Computed values

B3LYP-D4/C-PCM gives the first intermediate of Si–Sn bond scission in Si(OH)3-SnH3 (SiGeSn cluster model) by aqueous HF2⁻ (3 further explicit waters, etchant at 1 mol/L, associative path; at this point: adduct) an internuclear distance of the scissile Si–Sn bond to the leaving group of 2.854 Å, a Si–F bond distance (new bond) of 1.690 Å and a bond angle between the newly attached and departing groups of 176 degrees. B3LYP-D4/C-PCM predicts that the third intermediate in the aqueous cleavage of the Si-Sn bond of SiF3-SnH3 (a cluster model of SiGeSn) by OH⁻ (3 further explicit waters, etchant at 1 mol/L, associative path; at this point: with the bond broken and a new group on the center) has an internuclear distance of the scissile Si–Sn bond to the leaving group of 5.473 Å.